First-principles data

single Ni atom on free-standing 1H-MoS₂ monolayer with a double O_S substitution at one S column, at its adsorption site by r2SCAN+rVV10 → Bader charge of Ni 0.51 e, μ_Ni (Hirshfeld) 0.00 μB, net spin magnetization 0 μB, nearest-neighbour Ni–O distance 2.02 Å, nearest-neighbour Ni–S distance 2.09 Å, nearest-neighbour Ni–Mo distance 2.42 Å